First-principles data

Compound & Symmetry & Method & Remark & Result & lab value \\
\hline
Mn$_2$GeO$_4$ (manganese orthogermanate) & I$\bar{4}$2d & HSE06 & - & total magnetic moment per atom 0.0 Bohr magnetons per atom & - \\
TiN & P63/mmc & r2SCAN & - & formation energy per atom -1.8 eV/atom & TiN (Fm-3m): formation enthalpy = -337.86 kJ/mol, or -1.7508 eV/atom (298 K) \\
AgHg$_6$InSi$_4$O$_4$F$_{24}$ & P1 & HSE06 & - & calculated bandgap energy 1.9 eV & - \\
MnP-type platinum silicide & - & r2SCAN & - & K$_0$ 188 GPa & - \\
Ta2CoB2 & P4/mbm & PBEsol & - & formation energy per atom -0.7 eV/atom & - \\
AlTa$_3$N$_6$ & Ibca & r2SCAN & - & mass density 9.74 g/cm³; decomposition energy ΔE$_d$ (compound minus competing phases) 130 meV atom⁻¹; cohesive energy E$_c$ 6.83 eV/atom & - \\
Co$_3$In$_2$P$_4$ & P2$_1$/c & r²SCAN+rVV10 & the magnetic order is undecided & total magnetic moment per atom 0.0 Bohr magnetons per atom & - \\
Y$_2$NiIr & P2$_1$/m & r²SCAN+DMFT at 600 K with a fixed double counting, paramagnetic & - & energy gap from paramagnetic DMFT 0.0 eV; DMFT mass enhancement 1.06; coefficient of the T-linear electronic heat capacity per formula unit in DMFT 5.5 mJ/(mol K²); maximum DMFT instantaneous local moment √⟨m_z²⟩ 0.97 Bohr magnetons; maximum persistent local magnetic moment along one axis in the paramagnetic state (DMFT) 0.04 Bohr magnetons & - \\